compound  space group  case  method  remark  result
gas-phase reaction Hf(MeCp)2(CH3)2 + cyclo[NHSiH2NHSiH2] → Hf(NHSiH2NHSiH2CH3)(MeCp)2(CH3)  -  second reactant: a molecular model of a silazane ring of two Si; surface modeled: silicon nitride  ωB97M-V//ωB97X-D3(BJ)  not checked against measurements; a structure keeps a stray imaginary mode  Δ_rH(298 K) -155.3 kJ mol⁻¹; ΔG_rxn (100 °C, 1 bar) -88.8 kJ mol⁻¹; ΔG_rxn (200 °C, 1 bar) -69.7 kJ mol⁻¹; ΔG_rxn (300 °C, 1 bar) -50.6 kJ mol⁻¹; ΔG_rxn (400 °C, 1 bar) -31.4 kJ mol⁻¹
reaction Ir(acac)(CO)2* → Ir(acac)(CO)* + CO* on Ir(111) precovered with 5.6 NH per nm²  -  1.61 nm² cell, acac: acetylacetonate  harmonic transition-state theory on optB88-vdW//rev-vdW-DF2  the same calculation in rev-vdW-DF2 missed its lab check on clean surfaces' barriers; the layer has a lower arrangement that the search missed; the search may have missed a lower arrangement of the layer; may be too fast, as any rise to the separated fragments isn't counted  log10 of the forward rate constant in s⁻¹ at 200 °C 5.6; log10 of the forward rate constant in s⁻¹ at 300 °C 6.9; log10 of the forward rate constant in s⁻¹ at 400 °C 7.9; log10(s_r) at 300 °C, with s_r the reactive sticking coefficient without blocking by the layer 0.0
β-Si3N4  -  C_N–V_N center, N sites: CN = 3 to Si, d_avg = 1.73 Å, and CN = 3 to Si, d_avg = 1.74 Å, M = 0 μB (q = 0), 1 μB (q = -1)  r2SCAN  -  generalised configuration coordinate offset ΔQ between the 0 and -1 charge states 4.04 amu^½ Å; largest single-atom relaxation between charge states 0 and -1 0.58 angstrom
RhCl3* scission to RhCl2* + Cl* on Si-terminated RhSi (011) (MnP structure type, axis convention b < a < c) precovered by 15.2 H nm⁻²  -  A = 1.58 nm²  harmonic transition-state theory on RPBE//rev-vdW-DF2  an adsorbed state may be short-lived; the saddle has no imaginary mode on a rigid slab; may be too fast, as any rise to the separated fragments isn't counted  log10 of the forward rate constant in s⁻¹ at 200 °C 1.9; log10 of the forward rate constant in s⁻¹ at 300 °C 3.7; log10 of the forward rate constant in s⁻¹ at 400 °C 5.0
amorphous InGaZnO4 with 6.9 OH per nm²  -  loss peak (mostly the O-H stretch of OH bonded to Ga and Mo) in the infrared difference spectrum (after less before, reacting groups only, field normal to the surface, 20 cm-1 line width) of the step O-MoO2Cl* + H2O → O-MoO2(OH)* + HCl (earlier: MoO2Cl2 binds at O-H and loses Cl as HCl), 1.2 nm² cell  r2SCAN+rVV10  not checked against measurements; one small patch, and a learned potential made the glass; the product may have lower forms  IR intensity loss per cell (equivalent single line of the same peak height) 4.2 km/mol
rutile-phase TiO2 containing 3 V and 1 Li in place of Ti atoms per 16 formula units  -  lowest-energy config. found, stress = 0, SG Cm, ideal rutile axes, a ≤ b  LDA  not checked against measurements  unit cell parameter a 4.548 angstrom; b-axis lattice constant 4.548 angstrom; length of lattice vector c 2.901 angstrom; volume per formula unit 30.01 Å³; maximum lattice angle deviation from 90° 0.7 deg
tetragonal CuAl2  I4/mcm  random substitution of aluminum by tungsten, concentration 4% on the aluminum sublattice, 2.9 per 100 sites overall  r2SCAN on PBEsol geometries  -  DOS at E_F 0.33 states/(eV atom)
an O vacancy near the interface of Al2SiO5 on GaN(0001)  -  3.7 Å into the amorphous Al2SiO5 from interface 2, the N face, (000-1), of GaN against Al2SiO5, at a site bonded to 1 Al + 1 Si, Fermi level at the VBM of GaN, against O2 molecules  HISS  one site in one model; not checked against measurements  defect formation energy in charge state +1 2.04 eV
decomposition of surface-bound RhH(CO)4 to surface-bound Rh(CO)4 and H on Rh(111) with 6.0 coadsorbed CO per nm²  -  A = 1.01 nm²  harmonic transition-state theory on optB88-vdW//rev-vdW-DF2  the same calculation in rev-vdW-DF2 missed its lab check on clean surfaces' barriers; a ligand is bound by another atom than usual; an adsorbed state may be short-lived; it may split as it lands; the layer rearranges into a higher form than its reference, and a lower one may exist  log10 of the forward rate constant in s⁻¹ at 200 °C 10.9; log10 of the forward rate constant in s⁻¹ at 300 °C 11.3; log10 of the forward rate constant in s⁻¹ at 400 °C 11.6
wurtzite GaN  P6_3mc  As_N–B_Ga center, charge +1, spin 1/2, about Cs symmetry, nucleus: B with 3 N at 1.57 Å and 1 As at 2.22 Å, part of the defect, 2.22 Å from the atom with the most spin  PBEsol on HSE06 geometries  -  isotropic component of the boron-11 hyperfine interaction -7.33 MHz; axial part b of the boron-11 hyperfine tensor (where A∥ = a + 2b) 4.15 MHz; ¹¹B nuclear quadrupole coupling eQV_zz/h 2.04 MHz; atomic spin population (Voronoi partitioning) 0.062 electrons
In2S3 bilayer (α-In2Se3 type) with the upper layer fourfold side down on the lower layer fourfold side up, sliding from AcBbA BcCaB to AcBbA CaAbC  -  biaxial strain ε = +4%, site order: bottom to top, uppercase = anion  rev-vdW-DF2  the same calculation in r2SCAN+rVV10 missed its lab check  shear DW width (FK model) 2.85 nm
CH2 adsorbed on Ru(0001) precovered with 11.8 O per nm²  -  1.02 nm² cell  rev-vdW-DF2  -  closest C(ads)–Ru(surf) contact 2.06 angstrom; maximum C-H bond length within the adsorbate 1.12 angstrom
baddeleyite (ZrO2)  -  Nb_Zr defect, spin state with total moment 1 μB for defect charge 0 and 2 μB for defect charge -1  HISS  such values missed their lab check  Franck–Condon relaxation energy in charge state 0 after a vertical transition from charge state -1 1.00 eV; Huang–Rhys factor S for relaxation in charge state 0 from the geometry of charge state -1 15; effective harmonic phonon energy of the q = 0 potential energy curve in the 0/-1 configuration coordinate diagram 59 meV; Franck–Condon relaxation energy in charge state -1 after a vertical transition from charge state 0 0.98 eV; Huang–Rhys factor S for relaxation in charge state -1 from the geometry of charge state 0 16; effective harmonic phonon energy of the q = -1 potential energy curve in the 0/-1 configuration coordinate diagram 57 meV
luzonite-type Ga0.75Al0.25As  -  Ti_Al defect, ordered alloy  r2SCAN  -  net atomic charge of Ti from Bader analysis, defect charge state +1 1.56 e; net atomic charge of Ti from Bader analysis, defect charge state 0 1.47 e; net atomic charge of Ti from Bader analysis, defect charge state -1 1.28 e
third transition state in the aqueous cleavage of the Si-Si bond of Si(OH)-Si at a corner of a ten-atom cage cut from silicon and capped with H, as on a (111) face (a cluster model of silicon) by NH2O⁻  -  3 further explicit waters, etchant at 1 mol/L, associative path; at this point: H transfer  ωB97M-V/SMD//B3LYP-D4  -  IAO partial charge of the central Si 1.06 e; IAO charge on the leaving Si -0.12 e
ordered Hf0.5Zr0.5O2  Pc  W_Hf–V_O center, polar orthorhombic phase, Hf and Zr in alternate (001) planes, charge +3, spin 1/2, on the O site with 2 Hf and 2 Zr at a mean 2.19 Å, about C1 symmetry, nucleus: O with 1 W at 2.07 Å, 1 Hf at 2.23 Å and 2 Zr at 2.26 to 2.52 Å, 2.07 Å from the atom with the most spin  HSE06  -  ¹⁷O isotropic hyperfine coupling constant -1.09 MHz; axial component of the ¹⁷O hyperfine tensor, (A∥ − A_iso)/2 -7.24 MHz; quadrupolar coupling constant χ of oxygen-17 1.45 MHz; EFG asymmetry parameter η 0.87; atomic spin population (Voronoi partitioning) 0.058 electrons; net p-electron spin within the atom's projector augmented-wave sphere 0.021 electrons
α-cristobalite SiO2(101) with 4.9 single silanols per nm²  -  band of the bend of OH bonded to Hf (mixed with the torsion of OH bonded to Si; one mode per cell) at the reacting site after the step O-HfCl2(OH)* + H2O → O-HfCl(OH)2* + HCl (earlier: HfCl4 binds at O-H and loses Cl as HCl, then H2O replaces the grafted group's Cl with OH, releasing HCl), 1.6 nm² cell  rev-vdW-DF2  such values missed their lab check in r2SCAN+rVV10; the product may have lower forms; less sure, as it couples to atoms that were held  harmonic frequency 633 cm⁻¹
gaseous TiCl4  -  name: titanium tetrachloride  binary-encounter-Bethe (BEB) theory on G0W0 levels//ωB97X-D3(BJ)  not checked against measurements  total cross section for ionization by electron impact at 100 eV 15.9 Å²; total cross section for ionization by electron impact at 200 eV 12.4 Å²; total cross section for ionization by electron impact at 500 eV 7.18 Å²; total cross section for ionization by electron impact at 1000 eV 4.32 Å²
2H-MoSe2  -  Au_i defect, μ_i = μ_i(pure element) for every species  rev-vdW-DF2 with HSE06 band edges  a lower state may be missing; not checked against measurements  defect formation energy E^f for a mid-gap Fermi level 2.58 eV; most stable charge state with the Fermi level at midgap 1 e
amorphous mixed oxide of indium, gallium and zinc in the atomic proportions 2:1:3  -  O atom (bonded to 1 In, 1 Ga and 1 Zn at 1.82 to 2.12 Å), non-defective cell, melt-quench realization 7  r2SCAN with semicore states  such values missed their lab check; a learned potential made the glass  C_Q(¹⁷O) 5.43 MHz
Pca2₁ Hf0.5Zr0.5O2 with 12.5% Ce on the cation sites  -  in-plane lattice fixed to the polar phase's (111) plane at +2% biaxial strain, most stable orientation of this phase, one Hf14Zr14Ce4O64 special quasirandom structure  r2SCAN  not checked against measurements  relative energy (polar Pca2_1 film = 0) 0.0 meV per formula unit
Ge/Ti co-doped tetragonal ZrO2 (P42/nmc) with 6.25% Ge and 6.25% Ti on the cation sites  -  zero pressure, one Zr28Ge2Ti2O64 SQS  LDA  the same calculation in r2SCAN+rVV10 missed its lab check  ⟨ε^S⟩, static relative permittivity 38.1; minimum principal value of the static relative permittivity tensor at fixed strain 23.0; intermediate principal component of the static permittivity tensor (clamped) 43.6; largest principal static dielectric constant at fixed strain 47.7
(10-10) face of AlN whose topmost Al atoms each carry one OH and whose topmost N atoms each carry one H  -  band of the O-H stretch of weakly hydrogen-bonded OH bonded to Al and Mo (one mode per cell) at the reacting site after the step O-H* + MoO2Cl2 → O-MoO2Cl* + HCl, simulation cell of 0.9 nm²  PBEsol  the product may have lower forms  harmonic frequency 3559 cm⁻¹
amorphous oxide of In and Zn in the atomic ratio 5:1  -  O atom (neighbours Zn at 2.07 Å (which has 4 O), In at 2.20 Å (5 O), In at 2.21 Å (6 O), In at 2.27 Å (5 O)), sample 3, generated by quenching, no defect introduced, smeared by 1 eV, energy axis anchored to the peak position measured for ZnO  LAK with a full core hole on r2SCAN geometries  not checked against measurements; a learned potential made the glass  cross section at the 1st of 3 maxima in the O K-edge NEXAFS spectrum 1.18 Mb; X-ray absorption cross-section σ at the 2nd of 3 O K-edge peaks 0.82 Mb; O K-edge absorption cross section at the 3rd of 3 peaks 0.68 Mb
monoclinic HfO2(001)/amorphous SiO2 stack  -  Hf atom (bonded to 5 O at 1.96 to 2.40 Å; 1.8 Å from the defect's centre; 1.3 Å into the monoclinic HfO2 from the interface) at an O vacancy (charge -2; 2.5 Å into the monoclinic HfO2 from the interface) in a stack  HSE06 ΔSCF  atoms' shifts narrowly missed their lab check; one small model of the interface; the frozen core made Hf's shifts 21% too large in test molecules  XPS binding-energy shift of Hf 4f from the same atom's defect-free value -2.64 eV
the gas-phase ligand exchange Rh(acac)(cod) + SiH2I2 → Rh(cod)I + SiH2IOC(CH3)(CHC(CH3)(O))  -  acac: acetylacetonate, cod: 1,5-cyclooctadiene  ωB97X-D3(BJ)  -  entropy of activation at 298 K and 1 bar (singlet pathway, from separated reactants) -209.2 J/(mol K); ZPVE term in the enthalpy barrier for the singlet channel with respect to infinitely separated reactants 5.4 kJ mol⁻¹
amorphous Si2N2O with 1.7 NH2, 3.4 OH and 3.4 NH per nm²  -  etch step (*N)(*O)2Si(OH) + H2O(g) → (*O)2Si(OH)2 + *NH (H2O breaking the Si-N back bond, with a neighbouring group of the surface as the proton's relay), at the Si that starts bonded to O at 1.62, O at 1.63, O at 1.63 and N at 1.71 Å, whose 1.71 Å bond breaks, 1.18 nm² cell  HSE06-D3(BJ)//r2SCAN+rVV10  not checked against measurements; one patch of a glass that a learned potential made; one site of one small amorphous model; the surface is metastable, as it has a lower form  pre-reaction adsorption energy (negative = favorable) -0.95 eV
adsorbate-free Si0.75Ge0.25(001)-(2×1) with its in-plane lattice constrained to that of Si (−1.0%)  -  reaction Ga (adatom) + Si (top layer) → Ga (top layer) + Si (adatom) (an adatom's exchange into the top layer), surface supercell of 2.36 nm²  r2SCAN+rVV10  not checked against measurements; a bare dimer is flat rather than buckled in some state; one random arrangement of the alloy  energy barrier 1.45 eV; reverse activation energy 0.89 eV
6-cation-layer free-standing (10-10) slab of hexagonal wurtzite AlN (P63mc)  -  1 La_Al in a bare 3×2 cell of 92 Å², dopants in the innermost layers  r2SCAN on r2SCAN+rVV10 geometries  not checked against measurements  solution energy (taking up rock-salt LaN and giving off wurtzite AlN) 3.065 eV per La; magnitude of the doping-induced change in the vacuum-level step 0.11 eV
the gas-phase ligand exchange IrCl(CO)3 + SiH2Cl2 → IrH(CO)3 + SiHCl3  -  -  r2SCAN-D4//ωB97X-D3(BJ)  not checked against measurements  enthalpy change at 298 K from the separated reactants to the singlet activated complex of step 2 of 2 23.5 kJ mol⁻¹
amorphous In-Ga oxide (In:Ga = 1:1)  -  O atom (of a hydroxyl; neighbours Ga at 1.89 Å (which has 4 O), In at 2.16 Å (5 O), In at 2.61 Å (6 O); H at 1.040 Å; 1.04 Å from the defect) at interstitial H (charge +1; as a hydroxyl; nearest metals Ga at 2.4 Å, Ga at 2.7 Å, In at 2.8 Å, In at 2.8 Å and In at 2.8 Å)  LAK ΔSCF on r2SCAN geometries  a learned potential made the glass; without the cell's charged background, about 0.2 eV higher per unit of positive charge  XPS chemical shift ΔE_b of the O 1s level relative to its mean in the defect-free film 1.69 eV
surface-hydroxylated α-Al2O3(0001) with bridge-bonded OH at an areal density of 15.3 nm⁻²  -  band of the bend of OH bonded to two Al (mixed with the Mo-F stretch of F bonded to Mo; the 4th highest in wavenumber of 4 such; one mode per cell) at the reacting site before the step O-H* + O-MoF5* → (O)2MoF4* + HF (earlier: MoF6 binds at O-H and loses F as HF), simulation cell of 1.4 nm²  rev-vdW-DF2  not checked against measurements; less sure, as it couples to atoms that were held  IR intensity per cell with the field normal to the surface 2.3 km/mol